| Crystal | Case | Theory | Remark | Difference of the Zr 3d binding energy from that of gaseous ZrF4 (the solid's counted from the Fermi level, and the gas's from the vacuum level) [eV] |
|---|---|---|---|---|
| o-Hf$_{0.5}$Zr$_{0.5}$O$_2$ layer with TiN(111) contacts on both sides and a surplus of 5.6 O atoms per nm² | Zr atom (bonded to 7 O at 2.00 to 2.53 Å and 1 N at 2.39 Å; bonded to the added N; 2.8 Å into the orthorhombic Hf0.5Zr0.5O2 from the electrode's outer plane that the polarization points away from) at interstitial N (1.4 Å outside the electrode's outer plane that the polarization points away from) in a stack | PBEsol ΔSCF on r²SCAN geometries | atoms' shifts narrowly missed their lab check; one small model of the interface; the oxide has a head-to-head domain wall; includes a wider rearrangement of the stack; atoms move off their sites; a final state screened by an electron from the metal, up to 1 eV under the poorly screened one; the oxide's binding energies are probably too high | -9.22 |